First-principles data

## Hg2Sr3H4 (I4/mmm, tetragonal)
r2SCAN meta-GGA results
minimum ħω_p over polarizations: 1.73 eV
ratio of the two largest principal plasma energies (smaller/larger): 1
α_sol (flat surface): 61 %
light transmittance τv of a layer of thickness 200 nm under daylight illumination: 0.00 %
plasmonic quality factor −ε1/ε2 at 555 nm: 0.00
R at 555 nm: 46 %

## GaK7As2 (Immm, orthorhombic), wavelength: 555, thickness: 200
r2SCAN meta-GGA results
minimum ħω_p over polarizations: 0.98 eV
ratio of the two largest principal plasma energies (smaller/larger): 0.41
photon-energy span of the optically clear window above the lowest-lying plasmon mode: 0.00 eV
R at 555 nm: 9 %
plasmonic quality factor −ε1/ε2 at 555 nm: 0.00
CIELAB L*: 38

## ScZr6N8 (Fm-3m)
r2SCAN meta-GGA results
minimum ħω_p over polarizations: 5.44 eV
ratio of the two largest principal plasma energies (smaller/larger): 1
α_sol (flat surface): 47 %
light transmittance τv of a layer of thickness 10 nm under daylight illumination: 78 %
plasmonic quality factor −ε1/ε2 at 633 nm: 0.00
R at 633 nm: 18 %

## Bi3Ho8O8Te (P4/mmm, tetragonal)
r2SCAN meta-GGA results
minimum ħω_p over polarizations: 0.01 eV
ratio of the two largest principal plasma energies (smaller/larger): 1
α_sol (flat surface): 52 %
light transmittance τv of a layer of thickness 10 nm under daylight illumination: 94 %
plasmonic quality factor −ε1/ε2 at 633 nm: 0.00
R at 633 nm: 47 %

## Zr2Sc3MgN6 (C2/m, monoclinic)
r2SCAN meta-GGA results
minimum ħω_p over polarizations: 3.97 eV
ratio of the two largest principal plasma energies (smaller/larger): 0.95
α_sol (flat surface): 59 %
light transmittance τv of a layer of thickness 10 nm under daylight illumination: 88 %
plasmonic quality factor −ε1/ε2 at 633 nm: 0.00
R at 633 nm: 12 %

## Mg3Hf5N8 (R-3m)
r2SCAN meta-GGA results
minimum ħω_p over polarizations: 4.70 eV
ratio of the two largest principal plasma energies (smaller/larger): 1
α_sol (flat surface): 52 %
light transmittance τv of a layer of thickness 200 nm under daylight illumination: 35 %
plasmonic quality factor −ε1/ε2 at 555 nm: 0.00
R at 555 nm: 4 %

## LuMgHf2N4 (Imma), wavelength: 633, thickness: 10
GGA-PBEsol results
minimum ħω_p over polarizations: 4.74 eV
ratio of the two largest principal plasma energies (smaller/larger): 0.97
photon-energy span of the optically clear window above the lowest-lying plasmon mode: 0.81 eV
R at 633 nm: 4 %
plasmonic quality factor −ε1/ε2 at 633 nm: 0.00
CIELAB L*: 42

## BiBaF (P4/nmm, tetragonal)
r²SCAN+rVV10 results
minimum ħω_p over polarizations: 0.46 eV
ratio of the two largest principal plasma energies (smaller/larger): 1
α_sol (flat surface): 36 %
light transmittance τv of a layer of thickness 200 nm under daylight illumination: 1 %
plasmonic quality factor −ε1/ε2 at 555 nm: 0.81
R at 555 nm: 61 %

## NiZnCu2Te4 (I-42m, tetragonal), wavelength: 633, thickness: 10
r²SCAN+rVV10 results
minimum ħω_p over polarizations: 1.98 eV
ratio of the two largest principal plasma energies (smaller/larger): 0.75
photon-energy span of the optically clear window above the lowest-lying plasmon mode: 0.00 eV
R at 633 nm: 61 %
plasmonic quality factor −ε1/ε2 at 633 nm: 1.23
CIELAB L*: 69

## NaMo3Te3 (P63/m)
r2SCAN meta-GGA results
minimum ħω_p over polarizations: 0.17 eV
ratio of the two largest principal plasma energies (smaller/larger): 0.06
α_sol (flat surface): 60 %
light transmittance τv of a layer of thickness 200 nm under daylight illumination: 0.00 %
plasmonic quality factor −ε1/ε2 at 555 nm: 0.00
R at 555 nm: 41 %

## GaCu3S4 (I-42m, tetragonal)
r2SCAN meta-GGA results
minimum ħω_p over polarizations: 3.61 eV
ratio of the two largest principal plasma energies (smaller/larger): 1
α_sol (flat surface): 51 %
light transmittance τv of a layer of thickness 10 nm under daylight illumination: 91 %
plasmonic quality factor −ε1/ε2 at 633 nm: 0.00
R at 633 nm: 14 %

## Sn3Pb2Ba8Sb3O24 (Pm-3m, cubic), wavelength: 555, thickness: 200
r2SCAN meta-GGA results
minimum ħω_p over polarizations: 1.20 eV
ratio of the two largest principal plasma energies (smaller/larger): 1
photon-energy span of the optically clear window above the lowest-lying plasmon mode: 0.30 eV
R at 555 nm: 21 %
plasmonic quality factor −ε1/ε2 at 555 nm: 0.00
CIELAB L*: 53

## Cu3CsSe3 (Pm-3n, cubic)
r2SCAN meta-GGA results
minimum ħω_p over polarizations: 2.71 eV
ratio of the two largest principal plasma energies (smaller/larger): 1
α_sol (flat surface): 61 %
light transmittance τv of a layer of thickness 200 nm under daylight illumination: 16 %
plasmonic quality factor −ε1/ε2 at 555 nm: 0.00
R at 555 nm: 6 %

## HfSc2N3 (P-3m1, trigonal)
r2SCAN meta-GGA results
minimum ħω_p over polarizations: 4.58 eV
ratio of the two largest principal plasma energies (smaller/larger): 1
α_sol (flat surface): 38 %
light transmittance τv of a layer of thickness 10 nm under daylight illumination: 95 %
plasmonic quality factor −ε1/ε2 at 633 nm: 2.43
R at 633 nm: 68 %

## GaRb6P2 (Ibam, orthorhombic), wavelength: 555, thickness: 200
r2SCAN meta-GGA results
minimum ħω_p over polarizations: 0.88 eV
ratio of the two largest principal plasma energies (smaller/larger): 0.44
photon-energy span of the optically clear window above the lowest-lying plasmon mode: 0.00 eV
R at 555 nm: 11 %
plasmonic quality factor −ε1/ε2 at 555 nm: 0.00
CIELAB L*: 40

## Ca6BiO6 (I4/mmm)
r2SCAN meta-GGA results
minimum ħω_p over polarizations: 0.07 eV
ratio of the two largest principal plasma energies (smaller/larger): 1
α_sol (flat surface): 42 %
light transmittance τv of a layer of thickness 10 nm under daylight illumination: 98 %
plasmonic quality factor −ε1/ε2 at 633 nm: 0.53
R at 633 nm: 67 %